F-terminated amorphous HfO$_2$ (6.7 F nm⁻²), surface Hf atom (bonded to 4 O and 2 F; 3.4 Å below the surface's top heavy atom) / r2SCAN+rVV10 (remark: one small patch, and a learned potential made the glass; the surface is metastable, as it has a lower form) / shortest bond length Hf-O 1.97 Å / longest bond length Hf-O 2.12 Å / shortest bond length Hf-F 2.09 Å / longest bond length Hf-F 2.14 Å